Computed values

Q: What does r2SCAN+D3(BJ) give for an In substitutional on Ge in Y₂GeMoO₈ (I-4) (1 in 4)?
A: The energy of substitution is 3.35 eV.

Q: What does PET-OMAD-S (machine-learned potential) give for CaY2InN (P4/mmm)?
A: The bulk modulus B0 is 78 GPa.

Task: estimate the r2SCAN result for a Be substitutional on Ni in β1-Ni₃Si (1 in 24).
Answer: energy of substitution -0.25 eV

Q: What does HSE06 give for the (11-20) surface of Ca2MgO3 (P-3m1) (6.5 Å film)?
A: The conduction band minimum below the vacuum level is 1.23 eV.

Q: What does TASK give for N substituting for O in LaZrSbO6 (P312) (16.7% N)?
A: The total spin magnetic moment of the cell is 0.999 μB and the largest single-site spin moment (m_max) is 0.642 μB.

Task: estimate the LDA result for the (001) surface of Cd3O2Cl2 (P21/c) (8.9 Å film).
Answer: conduction band minimum below the vacuum level 4.78 eV

Task: estimate the HSE06 result for Nb₂Ti₂CN₃ (P4/mmm).
Answer: electronic density of states near the Fermi level (within about 0.4 eV) 0.354 states/eV per atom

Q: What does PBEsol give for Al₃In₂P₅ (R3m)?
A: The static dielectric constant is 11.7.

Q: What does WC give for a neutral Au vacancy in Zn₃Au₄Sc (P4/mmm) (32-atom cell)?
A: The electronic density of states near the Fermi level (within about 0.4 eV) is 0.380 states/eV per atom.

Task: estimate the r2SCAN result for Ti2IrGe2 (C2/m).
Answer: electronic density of states near the Fermi level (within about 0.2 eV) 0.558 states/eV per atom

Q: What does r2SCAN give for the CoCrTi₂ (110) surface (P4/mmm) (4.2 Å film)?
A: The E_vac − EF is 4.05 eV.

Task: estimate the PBEsol result for the neutral Mn self-interstitial in MnRbO₆I (P312) (27-atom cell, from the pure elements).
Answer: defect formation energy 1.67 eV

Task: estimate the BEEF-vdW result for a neutral Cu vacancy (12-fold site) in Cu₁₂Sr (C2/m) (26-atom cell, Cu-rich) (remark: doubtful: it includes the strain energy of another functional's geometry).
Answer: defect formation energy 0.68 eV

Task: estimate the PBEsol result for a neutral In vacancy in InCaO₂Cl (C2/m) (30-atom cell).
Answer: calculated largest energy gap near the Fermi level 2.331 eV and calculated energy gap between occupied and unoccupied states 0.000 eV

Task: estimate the r2SCAN result for an I substitutional on S in SnS₂ (Fd-3m) (1 in 32).
Answer: calculated largest energy gap near the Fermi level 1.398 eV and calculated energy gap between occupied and unoccupied states 0.000 eV
When undoped SnS2 (2H) is measured, the band gap is 2.18 eV.

Q: What does AM05 give for Au?
A: The electronic density of states near the Fermi level (within about 0.4 eV) is 0.290 states/eV per atom.

Task: estimate the MACE-MPA-0 (machine-learned potential) result for the NiNbTa (100) surface (Fddd) (6.3 Å film).
Answer: E_surf 2.16 J/m2

Task: estimate the HSE06 result for Ag substituting for Mg in Ca4MgIn3 (R-3m) (1 in 4).
Answer: electronic density of states near the Fermi level (within about 0.4 eV) 0.416 states/eV per atom

Q: What does HSE06 give for Pb₂NaLiBr₄Cl₂ (P1)?
A: The mixing enthalpy with respect to R3 LiNaPb₂Cl₆ and R3 LiNaPb₂Br₆ is 3.808 meV per atom.

Task: estimate the r2SCAN result for WZrMn₂O₈ (Cmmm) (remark: not the ground state).
Answer: a 6.517 Å, lattice parameter b 7.016 Å, c lattice constant 6.031 Å, density 6.178 g cm⁻³, mean nearest-neighbor separation 1.933 Å and minimum interatomic distance 1.897 Å

Q: What does optB88-vdW give for the NbSi (001) surface (P2₁3) (7.5 Å film) (remark: doubtful: it includes the strain energy of another functional's geometry)?
A: The E_surf is 2.06 J/m2.

Q: What does HSE06 give for the Co₅Mn (110) surface (P4/mmm) (6.9 Å film)?
A: The magnetization M is 2.22 μB per atom.

Task: estimate the PBEsol result for a neutral Mg vacancy (site 2 of 2) in Zn₅Mg₂S₇ (R3m) (42-atom cell) (remark: doubtful: the moment doesn't fit the electron count, so bands are partly filled on this k-mesh).
Answer: total spin magnetic moment of the cell 1.365 μB and largest single-site spin moment (m_max) 0.245 μB

Task: estimate the r2SCAN+D3(BJ) result for a Ru substitutional on In in phi-In₂Ag (25% Ru).
Answer: electronic density of states near the Fermi level (within about 0.4 eV) 0.507 states/eV per atom